Calculated properties

Calculations on Zn2(BO3)(OH) [P21] with r²SCAN yield a gap slope with pressure of 58.5 meV/GPa, a calculated gap slope with log volume of -1.14 eV, a calculated least direct gap slope with log volume of -1.58 eV and a hydrostatic bulk modulus of 19.5 GPa. Calculations on Rb2NbCl6 [Fm-3m] with r2SCAN+rVV10 yield a gap slope with pressure of -56.0 meV/GPa, a calculated gap slope with log volume of 1.03 eV, a calculated least direct gap slope with log volume of 0.32 eV, a log moment slope with log volume of 0.04 and a hydrostatic bulk modulus of 18.5 GPa. Calculations on BaVO2(SeO3)F [Pbca] with r²SCAN yield a gap slope with pressure of -1.8 meV/GPa, a calculated gap slope with log volume of 0.08 eV, a calculated least direct gap slope with log volume of 0.08 eV and a hydrostatic bulk modulus of 43.3 GPa. With r2SCAN+rVV10, we obtain for C10H10Br2CdN2 [Pnnm] a gap slope with pressure of -101 meV/GPa, a calculated gap slope with log volume of 1.38 eV, a calculated least direct gap slope with log volume of -0.19 eV and a hydrostatic bulk modulus of 13.7 GPa. Calculations on Na2MgSe2 [Ibam] with r2SCAN+rVV10 yield a gap slope with pressure of 115 meV/GPa, a calculated gap slope with log volume of -3.23 eV, a calculated least direct gap slope with log volume of -3.23 eV and a hydrostatic bulk modulus of 28.0 GPa. With r2SCAN+U, we obtain for CuNiF6 [R-3] a gap slope with pressure of -7.3 meV/GPa, a calculated gap slope with log volume of 0.30 eV, a calculated least direct gap slope with log volume of 0.30 eV, a log moment slope with log volume of -0.17 and a hydrostatic bulk modulus of 40.8 GPa. Calculations on CaRh2O6 [P-31m] with r²SCAN yield a gap slope with pressure of -13.6 meV/GPa, a calculated gap slope with log volume of 1.32 eV, a calculated least direct gap slope with log volume of 1.29 eV, a log moment slope with log volume of 0.40 and a hydrostatic bulk modulus of 96.9 GPa. Calculations on DyCuS2 [Pnma] with r²SCAN (remark: 4f levels left out) yield a gap slope with pressure of -15.6 meV/GPa, a calculated gap slope with log volume of 1.23 eV, a calculated least direct gap slope with log volume of 0.34 eV and a hydrostatic bulk modulus of 78.7 GPa. Calculations on C2H5CuO4P [P2_1/c] with r2SCAN+rVV10 yield a gap slope with pressure of -36.2 meV/GPa, a calculated gap slope with log volume of 0.78 eV, a calculated least direct gap slope with log volume of 0.38 eV, a log moment slope with log volume of 0.02 and a hydrostatic bulk modulus of 21.4 GPa. Calculations on Mn5Si3O12 [I4_1/a] with r2SCAN+U yield a gap slope with pressure of 4.1 meV/GPa, a calculated gap slope with log volume of -0.64 eV, a calculated least direct gap slope with log volume of -0.64 eV, a log moment slope with log volume of 0.06 and a hydrostatic bulk modulus of 156 GPa. Experiment gives Mn5Si3O12 (garnet (blythite), Ia-3d) a bulk modulus of 151.6 GPa (isothermal, high-pressure X-ray diffraction). With r2SCAN+rVV10, we obtain for C4H4CuO6 [P21212] a gap slope with pressure of -31.3 meV/GPa, a calculated gap slope with log volume of 1.47 eV, a calculated least direct gap slope with log volume of 1.54 eV, a log moment slope with log volume of 0.00 and a hydrostatic bulk modulus of 47.0 GPa. Calculations on Ag2TiI6O18 [R-3] with r²SCAN yield a gap slope with pressure of -40.6 meV/GPa, a calculated gap slope with log volume of 1.41 eV, a calculated least direct gap slope with log volume of 1.46 eV and a hydrostatic bulk modulus of 34.6 GPa.